Computed values

Calculations on *AlHCl2 → *AlHCl + *Cl on Ni2Al3(10-11) (Al-terminated) with optB88-vdW//rev-vdW-DF2 (remark: the same calculation in rev-vdW-DF2 missed its lab check) yield an Ea from the adsorbed reactant of 0.48 eV and a transition-state level on the energy profile, with the gas-phase reactant as zero of -1.98 eV.
Calculations on an O atom (bonded to 1 In and 3 Zn; 3.39 Å from the defect) at an O vacancy (charge +2; the missing O was bonded to 4 Zn; nearest metals Zn at 1.9 Å, Zn at 2.0 Å, Zn at 2.2 Å, Zn at 2.5 Å and Zn at 3.4 Å) in amorphous indium gallium zinc oxide with an atomic ratio of In:Ga:Zn = 1:1:4 with LAK on r2SCAN geometries (remark: such values missed their lab check; a learned potential made the glass; includes a lasting rearrangement of the glass) yield a C_Q(¹⁷O) of -1.72 MHz.
Calculations on Fe on B's site in BN [F-43m] (charge -2, 3 unpaired electrons) with PBEsol (remark: from a small supercell, whose images affect the defect strongly) yield a nearest-neighbor Fe–N distance (4 N atoms) of 1.82 Å and a stretching force constant between iron and each of its 4 nearest nitrogen atoms of 19.1 eV/Å².
With r2SCAN with HSE06 band edges, we obtain for a C_{Zn} center in orthorhombic MgZnO2 [Pmc21] (ordered phase of the alloy, optimal growth conditions for incorporation, chemical potentials of 0 eV (C) and -0.74 eV (Zn) relative to their elemental references) (remark: the host itself is unstable; the chemical potentials are unsure; not checked against measurements) a defect formation energy at the valence band maximum (q = +2) of -1.50 eV, a defect formation energy at the valence band maximum (q = 0) of 5.17 eV and a defect formation energy at mid-gap of 2.37 eV.
Calculations on polar orthorhombic (Pca21) Hf0.5Zr0.5O2 with La on 3.12% of the cation sites, Gd on 3.12% of the cation sites and compensating vacancies on 1.56% of the O sites (stress-free, one quasi-random Hf15Zr15LaGdO63 cell, uniform polarization reversal through the tetragonal structure) with r2SCAN+rVV10 (remark: this method missed its lab check; real films switch at far lower fields) yield an Ec (intrinsic, max. path slope, forward) of 10.5 MV/cm and a backward intrinsic coercive field (maximum-slope estimate from the switching path) of 7.6 MV/cm.
Calculations on an isolated Zn atom adsorbed on diamond(111) capped by a full monolayer of H, one per top C atom with PBEsol (remark: the same calculation in r2SCAN+rVV10 missed its lab check on metal adatoms) yield an adsorption energy relative to the free atom (negative = bound) of -0.062 eV.
With r2SCAN on HSE06 geometries, we obtain for the (In_{Hf} + Nb_{Hf}) complex in baddeleyite-type HfO2 (charge +1, spin 1/2, about C1 symmetry, nucleus: Nb with 7 O at 1.88 to 2.26 Å, part of the defect, 3.75 Å from the atom with the most spin) a ∫(ρ↑ − ρ↓) dV over the atom's Voronoi cell of -0.002 electrons.
Calculations on polar orthorhombic (Pca21) Hf0.5Zr0.5O2 with Sr on 3.12% of the cation sites, compensating vacancies on 1.56% of the O sites and uncompensated vacancies on 1.56% of the O sites (stress-free, one quasi-random Zr16Hf15SrO62 cell) with r2SCAN+rVV10 yield an effective coordination number around Sr of 6.5, a mean bond distance of Sr to its bonded neighbours of 2.435 Å, an effective coordination number around Hf of 6.7, a mean bond distance of Hf to its bonded neighbours of 2.127 Å, an effective coordination number around Zr of 6.4 and a mean bond distance of Zr to its bonded neighbours of 2.142 Å.
Calculations on the (B_{Si} + Y_{Hf}) complex in tetragonal HfSiO4 [I41/amd] (charge -1, spin 1/2, about Cs symmetry, nucleus: B with 4 O at 1.46 to 1.49 Å, part of the defect, 1.48 Å from the atom with the most spin) with DD-PBE0 on HSE06 geometries yield an isotropic ¹¹B hyperfine coupling constant of -21.4 MHz, a dipolar hyperfine coupling T of ¹¹B (A∥ = a_iso + 2T) of -2.94 MHz, an e²qQ/h for ¹¹B of 0.79 MHz and a ∫(ρ↑ − ρ↓) dV over the atom's Voronoi cell of -0.014 electrons.
With r2SCAN, we obtain for an O atom (bonded to 2 In and 1 Ga; 3.16 Å from the defect) at an O vacancy (charge 0; the missing O was bonded to 3 In and 1 Ga; nearest metals Ga at 1.5 Å, In at 2.2 Å, In at 2.2 Å, In at 2.8 Å and In at 3.6 Å) in amorphous indium gallium zinc oxide with an atomic ratio of In:Ga:Zn = 10:1:1 (remark: not checked against measurements; a learned potential made the glass; the structure isn't a minimum in HSE06; includes a lasting rearrangement of the glass; with the core hole its sign may differ) an initial-state O 1s core-level binding energy shift relative to the O average in the defect-free film of -0.28 eV and a change in the atom's initial-state O 1s binding energy on introducing the defect of -0.10 eV.
With RPBE//rev-vdW-DF2, we obtain for HI(ads) → H(ads) + I(ads) over Ru(0001) at 6.9 nm⁻² CH3 precoverage (slab cell with a surface area of 1.02 nm²) (remark: the saddle has no imaginary mode on a rigid slab; any barrier to entering the layer is left out; the saddle is mainly another motion than the bond's breaking) a transition-state level on the energy profile, with the gas-phase reactant as zero of 0.81 eV.
With DD-r2SCAN, we obtain for a Hg_{Ti} center in rutile TiO2 [P42/mnm] (spin magnetic moments of 0 and 1 μB in charge states 0 and -1, respectively, metastable in charge state -1) (remark: one charge is never the lowest (negative U); the carrier changes its orbital on the way; depends on the cell's size; the host also self-traps holes; such barriers missed their lab check, and real ones can be far lower) a hole capture barrier Eb (classical, CCD, initial charge state q = -1) of 1.69 eV.